{"formula": "V₂CrGe", "sg": "#131", "case": "(101) slab, terminated by 2 V, with VCr beneath", "xc": "r2SCAN meta-GGA", "work function [eV]": 4.5}
{"formula": "A15 V₃Co", "case": "vacancy-mediated vanadium self-diffusion, path: the easiest", "xc": "r2SCAN on a learned potential's paths", "migration barrier [eV]": 0.22}
{"formula": "perovskite-type TmRh₃B", "case": "(100) slab, TmRh-terminated, with Rh₂B beneath", "xc": "r2SCAN meta-GGA", "work function [eV]": 4.0}
{"formula": "monoclinic AlNbO₄", "case": "Hᵢ center", "xc": "HSE06 hybrid DFT", "transition level above valence band (+1/0) [eV]": 4.01, "transition level below conduction band (+1/0) [eV]": 0.66, "transition level above valence band (0/-1) [eV]": 4.33, "transition level below conduction band (0/-1) [eV]": 0.34}